First-principles data

trinickel silicide in Pm-3m, No. 221, P trapped at a vacancy of Si, P coordinated by 12 Ni by r²SCAN (remark: not checked against measurements; the small cell strains the interstitial, raising its energy) => E_b of interstitial P to the vacancy (no ZPE, E_b > 0 for attraction) 6.01 eV, ZPE-corrected binding energy of interstitial phosphorus to the vacancy (positive for attraction) 6.05 eV